Nb2TaMo2W4 (C2/m)
functional: HISS
remark: doubtful: it includes the strain energy of another functional's geometry
energy of mixing from Nb2TaW6 and Nb2TaMo6 in the C2/m structure: -1.931 meV/atom